Calculated properties

| crystal | space group | case | theory | remark | result |
|---|---|---|---|---|---|
| amorphous Al$_2$O$_3$ with 7.2 OH/nm² | - | MoO2Cl2 adsorbed on a full inhibitor layer of (diethylamino)trimethylsilane (bound by SiMe3(NEt2) + H* → SiC3H9* + C4H11N; 2.7 per nm²), less one molecule per cell,, in-plane cell area 1.11 nm², pressure of the gas 10 Pa | transition-state theory on r2SCAN+rVV10 | not checked against measurements; one patch of a glass that a learned potential made; the slab has a lower form; with estimated vibrations | log10 of the equilibrium fractional coverage by the intact molecule, ignoring reactions (400 °C) -4.3 |
| diamond cubic silicon | - | $\mathrm{Ge_{i}}$ center, charge +1, spin 1/2, about C3v symmetry, nucleus: Si with 4 Si at 2.35 to 2.36 Å, 5.76 Å from the atom with the most spin, mean of 3 alike | r2SCAN on HSE06 geometries | this charge is never the stable one; probably depends on the cell's size; the isotropic part lacks core polarization | isotropic ²⁹Si hyperfine coupling a -28.1 MHz; axial ²⁹Si hyperfine coupling b (A∥ = a + 2b) -0.14 MHz |
| low quartz (silica) | - | $\mathrm{Ge_{Si}}$–$\mathrm{F_{O}}$ pair, charge 0, spin 1/2, about C1 symmetry, nucleus: O with 1 Si at 1.62 Å and 1 Ge at 1.76 Å, 1.76 Å from the atom with the most spin, mean of 2 alike | hybrid DFT (HSE06) | - | isotropic ¹⁷O hyperfine coupling a -50.7 MHz; axial ¹⁷O hyperfine coupling b (A∥ = a + 2b) -19.1 MHz; quadrupole coupling eQVzz/h of ¹⁷O -5.56 MHz; field-gradient asymmetry η 0.62; net spin on the atom (in its Voronoi cell) 0.107 electrons; net s spin on the atom (in its PAW sphere) 0.006 electrons |
| elementary step MoOF$_2$* + * → MoOF* + F* on Mo(110) | - | - | rev-vdW-DF2 | this method puts whole depositions too far uphill | reaction energy (each species adsorbed separately) -0.32 eV |
| amorphous GeO2 | - | reaction Ge-O + H2O → Ge-OH + H-O of one molecule with one Ge-O bond, at one 1.75 Å bond picked as typical, with the attacked Ge bonded to 4 O, and the leaving O to 2 Ge at an angle of 132° to the bond | r2SCAN+rVV10 | this method missed its lab check on reaction energies; a learned potential made the glass; the attacked bond doesn't fully break | reaction energy (from the free gas and the empty glass, negative if favourable) 0.09 eV |
| platinum dialuminide (PtAl$_2$) | Fm$\bar{3}$m, #225 | $\mathrm{Cl_{i}}$ center, alternative low-energy site, Cl kicks out a host Al atom and occupies its site, coordinated by 4 Pt and 4 Al, 0.41 Å from the nearest ideal Al position, with host Al displaced off-lattice | DFT (r2SCAN) | not checked against measurements; a lower, broken-up form of the interstitial isn't counted | relative energy (above r2SCAN's most stable site, which has Cl next to 3 Pt and 4 Al, host Al displaced off the lattice sites; without zero-point energy) 0.03 eV |
| TlTe | I4/mcm | r2SCAN structure | r2SCAN+SOC + Boltzmann transport with a constant relaxation time | the same calculation in r2SCAN missed its lab check on Hall coefficients for a constant mean free path; without dispersion, so weakly bound layers or chains may lie too far apart; a component's sign depends on the scattering that is assumed; so anisotropic that a polycrystal's value can lie far from the mean | ordinary weak-field Hall coefficient at 295 K (negative if electron-like) (field along a) -12.5 ×10⁻¹⁰ m³/C; ordinary weak-field Hall coefficient at 295 K (negative if electron-like) (field along c) 47.2 ×10⁻¹⁰ m³/C; ordinary weak-field Hall coefficient at 295 K (negative if electron-like) (averaged over directions) 7.36 ×10⁻¹⁰ m³/C |
| the gas-phase dissociative electron attachment e⁻ + NiCl(NH2) → Ni(NH2) + Cl⁻ | - | - | r2SCAN-D4//ωB97X-D3(BJ) | not checked against measurements | thermochemical threshold energy at 0 K 0.86 eV |
| Mo substituting for one Si atom in the outermost atomic layer of Si-terminated CoSi$_2$(111) | - | Mo displaced from the lattice site after relaxation | rev-vdW-DF2 | this method missed its lab check on pure metals; the thin clean slab is slightly more stable with its upper planes slid | substitution energy (Mo taken from solid Mo, Si returned to solid Si) 1.02 eV; segregation energy (from the like site 6.1 Å deep, negative if this site is favored) 0.50 eV |
| an isolated pair of neutral Zn and Ge atoms | - | lowest electronic state found, classical scattering by the repulsive part of the potential, by centre-of-mass energy | scalar-relativistic ωB97M-V | not checked against measurements | momentum-transfer cross section (at 100 eV) 3.66 Å²; momentum-transfer cross section (at 300 eV) 2.33 Å²; momentum-transfer cross section (at 1000 eV) 1.27 Å²; momentum-transfer cross section (at 3000 eV) 0.646 Å² |
| gas-phase ligand-exchange reaction Nb(CH$_3$)$_3$Cl$_2$ + AlH$_3$ → NbH(CH$_3$)$_2$Cl$_2$ + AlH$_2$(CH$_3$) | - | - | CCSD(T)//ωB97X-D3(BJ) | not checked against measurements; the saddle lies below the separated products; its basis overbinds saddles with such heavy atoms, so the barrier is probably too low | activation enthalpy at 298 K (from separated reactants, singlet path) -57.0 kJ/mol |
| heavily titanium-doped ZnO (P63mc, 2.78% of the zinc replaced, 1.2×10²¹ dopant atoms/cm³) | - | periodically repeated neutral dopants, lattice constants fixed at the undoped r2SCAN values, no SOC | LAK on r2SCAN geometries | the same calculation in HSE06 missed its lab check | calculated change in the band gap (undoped host with as many electrons in jellium) -0.022 eV; rise of the absorption edge (undoped host with as many electrons in jellium) 1.842 eV; optical effective mass (undoped host with as many electrons in jellium) 0.561 m_e; unscreened plasma energy (undoped host with as many electrons in jellium) 2.41 eV |
| gas-phase ion-pair process e⁻ + Zr(SH)$_3$ → Zr(SH)$_2$⁺ + SH⁻ + e⁻ | - | - | r2SCAN-D4//ωB97X-D3(BJ) | not checked against measurements | thermochemical threshold energy at 0 K 8.53 eV |
| diniobium nitride (Nb$_2$N) | P$\bar{3}$1m, #162 | interstitial Ru diffusion | DFT (r2SCAN) | not checked against measurements; a lower, disordered structure isn't counted | migration barrier (within the (001) plane) 0.47 eV; migration barrier (in all three dimensions) 1.30 eV; solution energy at the highest saddle (against bulk Ru) 6.37 eV |
| In | I4/mmm | body-centred tetragonal structure, in tension along [110], other stresses relaxed | DFT (r2SCAN) | in r2SCAN the structure is unstable, or nearly so, even before it's strained; past the peak, where the crystal may have given way | volume change (at 2.8% tensile strain) 0.1 % |
| the L12 Al3Sc(111) / about 10 Å of melt-quenched TaN / L12 Al3Sc(111) junction | - | the lowest in energy of 3 small samples, listed from the bottom up, close-packed rows parallel, the two leads twinned | RPBE | the same calculation in r2SCAN missed its lab check; a learned potential made the glass; the film has reacted with the leads | rigid work of separation (at the weakest rigid cut) 2.12 J/m²; relaxed work of separation (at the weakest rigid cut) 1.96 J/m²; rigid work of separation (between the lower Al3Sc and the TaN) 3.26 J/m²; rigid work of separation (between the TaN and the upper Al3Sc) 4.68 J/m² |
| 4H-silicon carbide | - | $\mathrm{N_{i}}$–$\mathrm{P_{Si}}$ pair, 4H polytype, charge 0, Cs symmetry, local vibrational mode: the 3rd highest of 3, mostly of atoms other than the defect's N and P, in a phonon gap | DFT (r2SCAN) | its lab check passed, but had no case like this | isotope shift of the harmonic wavenumber (¹³C in place of ¹²C at a C 1.82 Å from the defect's P) -8.5 cm-1 |
| Si$_{0.5}$Ge$_{0.5}$(100)-2×1 capped with one H per dimer atom | - | etch step (*Ge)2(*GeH)SiH + HCl(g) → (*Ge)2SiHCl + *GeH2 (HCl breaking the Si-Ge dimer bond), Si site with initial d(Si–H) = 1.49 Å and d(Si–Ge) = 2.38, 2.39, 2.44 Å, 1.22 nm² supercell | HSE06-D3(BJ)//r2SCAN+rVV10 | not checked against measurements; one random arrangement of the alloy | adsorption energy before reaction (negative if bound) -0.17 eV; reaction energy (from the separated reactants to the product) -0.85 eV |
| nickel monoaluminide (NiAl) | Pm$\bar{3}$m, #221 | vanadium on a nickel site at an antiphase domain boundary lying on (110), displacement vector 1/2[1$\bar{1}$1], after lateral displacement from the ideal structure | DFT (r2SCAN) | - | Bader charge of V (on the site nearest the fault plane) 0.13 e; distance from V to its nearest atom (on the site nearest the fault plane) 2.537 Å; Bader charge of V (far from the fault) 0.01 e; distance from V to its nearest atom (far from the fault) 2.561 Å; relaxation volume (far from the fault) 6.5 Å³ |
| ligand substitution in aqueous medium according to [Cu(H$_2$O)$_4$]⁺ + C$_5$H$_8$NO$_2$⁻ → [Cu(C$_5$H$_8$NO$_2$)(H$_2$O)] + 3 H$_2$O | - | ligand, in any protonation state: L-prolinate | ωB97M-V/SMD//B3LYP-D4 with 12 explicit outer waters plus a DLPNO-CCSD(T) correction found without them | the same calculation in ωB97M-V/SMD missed its lab check; the method's mean absolute error on like measurements is 2.3 log units | log10 of the binding constant at 25 °C 9.1 |
| aluminum (Al) | Fm$\bar{3}$m, #225 | freestanding [100]-oriented nanowire, 0.55 nm in diameter,, 6-atom repeat unit, axial transport at 300 K | DFT (r2SCAN) | not checked against measurements; partly reconstructed from the ideal cut | ballistic conductance 5.00 G₀; ballistic conductance per cross-sectional area 1.62 ×10¹⁵ S/m²; ratio to the bulk's ballistic conductance per area 1.10; ratio to the bulk's conductivity (at the same constant relaxation time) 1.07 |
| bixbyite indium oxide | Ia$\bar{3}$, #206 | $\mathrm{Mg_{In}}$ center, C2 site of the In sublattice, net charge +1, 1x10^20 defects per cm^3, ignoring scattering by free electrons and holes | r2SCAN + T-matrix and Boltzmann transport | this method missed its lab check on dopants that give free carriers | mean phonon-defect scattering rate from the mass change alone (0.5 THz) 0.0095 ns⁻¹; mean phonon-defect scattering rate from the mass change alone (1 THz) 0.14 ns⁻¹; mean phonon-defect scattering rate from the mass change alone (1.5 THz) 0.67 ns⁻¹; mean phonon-defect scattering rate from the mass change alone (2 THz) 2.0 ns⁻¹; mean phonon-defect scattering rate from the mass change alone (3 THz) 9.3 ns⁻¹; mean phonon-defect scattering rate from the mass change alone (4 THz) 32 ns⁻¹ |
| HMe-amd adsorbed on Al-terminated RuAl(100) | - | HMe-amd: N,N'-dimethylacetamidine | RPBE//rev-vdW-DF2 | the same calculation in rev-vdW-DF2 missed its lab check | adsorption energy (negative if bound) -0.70 eV; formation energy (against CH4(g), NH3(g) and H2(g)) 4.63 eV |
| gas-phase dissociative ionization e⁻ + TiCp(NH2)2 → Ti(NH2)2 + Cp⁺ + 2 e⁻ | - | - | PBE0-D3(BJ)//ωB97X-D3(BJ) | not checked against measurements | thermochemical threshold energy at 0 K 12.38 eV |